Computed values

At the vdW-DF level, LaNi2C4 [I4_1/amd] shows a density of electronic states g(E) within roughly 0.4 eV on either side of the Fermi level of 0.370 states/eV per atom.

At the DFT (PBEsol) level, ε-FeSi [P213] (+3% uniaxial strain along [110]) shows a strain energy E_s of 10.61 meV atom⁻¹ and a σ (uniaxial, tension positive) of 10.38 GPa.

According to rev-vdW-DF2, Hf3Br2Cl4 [P3m1] has a m_h* (harmonic average over directions) of 0.548 m_0.

According to PET-OMat-S (machine-learned potential), Ni3SbI3 [Pm] (remark: without LO-TO splitting) has a highest-frequency Γ mode without LO–TO splitting of 236 cm^-1.

At the SevenNet-l3i5 (machine-learned potential) level, TiMn2P2 [I4/mmm] (remark: doubtful: it relaxed to a cell whose proportions differ from the given one's by over 8%) shows an arithmetic mean of the Voigt and Reuss shear moduli of 20.33 GPa, a Young's modulus (Voigt–Reuss–Hill average) of 59.32 GPa, a second-order elastic constant C11 of 288.1 GPa, a second-order elastic constant C12 of 255.2 GPa, a second-order elastic constant C13 of 173.9 GPa and a second-order elastic constant C33 of 389.2 GPa.

At the DFT-LDA level, Sn3Ge7Si2 [Cm] ((010) in-plane biaxial strain of +1%) shows a density of electronic states g(E) within roughly 0.4 eV on either side of the Fermi level of 0.152 states/eV per atom.

According to SevenNet-l3i5 (machine-learned potential), Ni3Ge4 [R-3m] has a second-order elastic constant C44 of 43.35 GPa, an isotropic Poisson ratio (VRH) of 0.402, a polycrystalline longitudinal elastic wave velocity v_l of 4.664 km/s, a S-wave velocity of the polycrystalline material of 1.885 km/s and a Debye characteristic temperature from elastic data of 260.0 K.

At the HSE06 hybrid DFT level, NbIr2 [P6/mmm] shows a lowest zone-center optical phonon frequency (negative if imaginary) of 138.1 cm^-1.